monoclinic K$_3$CePr$_2$Se$_6$ [No. 12] by r2SCAN+rVV10 → K 3p electron count per atom (filled states) 6.0, potassium 3p band centre (filled states only, valence band top at zero) -14.31 eV, Ce 5d electron count per atom (filled states) 1.7, Ce 4f electron count per atom (filled states) 1.2, cerium 4f band centre (filled states only, valence band top at zero) -0.23 eV, Pr 5d electron count per atom (filled states) 1.8
orthorhombic Ba$_2$TaMoN$_5$ [No. 36] by DFT (r2SCAN) → Ba 5p electron count per atom (filled states) 5.9, barium 5p band centre (filled states only, valence band top at zero) -11.68 eV, Ta 5d electron count per atom (filled states) 2.9, tantalum 5d band centre (filled states only, valence band top at zero) -2.73 eV, Mo 4d electron count per atom (filled states) 3.9, molybdenum 4d band centre (filled states only, valence band top at zero) -4.03 eV
rutile (titania) by DFT (r2SCAN) → Ti 3d electron count per atom (filled states) 1.9, titanium 3d band centre (filled states only, valence band top at zero) -3.70 eV, O 2p electron count per atom (filled states) 4.9, oxygen 2p band centre (filled states only, valence band top at zero) -2.84 eV
monoclinic C$_4$H$_3$BrN$_2$ [No. 14] by r2SCAN+rVV10 → Br 4p electron count per atom (filled states) 5.0, bromine 4p band centre (filled states only, valence band top at zero) -2.25 eV